Task: estimate the PBEsol result for Co7 Fe2 Pt3 (#8) (-3% biaxial strain in the (001) plane).
Answer: electronic density of states near the Fermi level (within about 0.4 eV) 1.072 states/eV per atom, degree of spin polarisation around E$_{F}$ -40.40 %, maximum atom-resolved spin moment 2.651 μ_B, elastic strain energy 32.17 meV/atom and mean in-plane stress σ$_{∥}$ (positive = tensile) -15.52 GPa

Task: estimate the MACE-MPA-0 (machine-learned potential) result for Ni5 Sc1 (#191).
Answer: heat of formation -0.3 eV/atom

Task: estimate the LDA result for C$_{10}$H$_{10}$Br$_{2}$CdN$_{6}$O$_{2}$ (#2) (remark: doubtful).
Answer: hole eff. mass (directional harmonic avg.) 1.183 m_e

Task: estimate the r2SCAN+rVV10 result for Ge2H12B2N2 (P21/c) (at 2 GPa).
Answer: calculated band gap E$_{g}$ 3.8 eV